Simulation summary

formula	system	functional	remark	result
p(2×2) buckled-dimer reconstruction of clean Si(100)	band of the Hf-Cl stretch of Cl bonded to Hf (mixed with the motion of the slab's own bonds; the lower in wavenumber of 2 such; one mode per cell) at the reacting site after the step HfCl4 → HfCl3* + Cl*, cell covering 1.2 square nanometres	rev-vdW-DF2	the product may have lower forms; less sure, as it couples to atoms that were held	harmonic vibrational wavenumber ν̃ 314 1/cm
amorphous SiO2 with 4.1 OH per nm²	band of the Si-O stretch of O bonded to Hf and Si (mixed with the antisymmetric Hf-O stretch of O bonded to Hf and Si; the 3rd highest in wavenumber of 3 such; one mode per cell) at the reacting site after the step O-H* + (O)2HfCl2* → (O)3HfCl* + HCl (earlier: HfCl4 binds at O-H and loses Cl as HCl, then the grafted group loses Cl as HCl to another O-H), 1.5 nm² cell	rev-vdW-DF2	such values missed their lab check in r2SCAN+rVV10; one small patch, and a learned potential made the glass; the product may have lower forms	harmonic vibrational wavenumber ν̃ 895 1/cm
β-Si3N4(0001) with NH2 and NH coverages of 6.0 and 6.0 nm⁻²	band of the bend of CH bonded to two C and Hf (the 2nd highest in wavenumber of 5 such; 3 modes per cell) at the reacting site after the step N-H* + Hf(MeCp)2Me(OMe) → N-Hf(MeCp)2(OMe)* + CH4, cell covering 1.5 square nanometres	rev-vdW-DF2	such values missed their lab check in r2SCAN+rVV10; the product may have lower forms	intensity-weighted band center in the harmonic approximation 1228 1/cm
amorphous HfO2 with 6.7 OH per nm²	band of the bend of OH bonded to two Hf (the 3rd highest in wavenumber of 5 such; 3 modes per cell), 1.2 nm² cell	r²SCAN+rVV10	such values missed their lab check in r2SCAN+rVV10; one small patch, and a learned potential made the glass	intensity-weighted band center in the harmonic approximation 801 1/cm; harmonic frequency of the deuterated isotopologue (D replacing H) 604 1/cm
Ru(0001), with a full layer of H in fcc hollows	band of the in-plane vibration of H bonded to three Ru (the higher in wavenumber of 2 such; 6 modes per cell), cell covering 1.0 square nanometres	r²SCAN+rVV10	such values missed their lab check in r2SCAN+rVV10	intensity-weighted band center in the harmonic approximation 945 1/cm; harmonic frequency of the deuterated isotopologue (D replacing H) 669 1/cm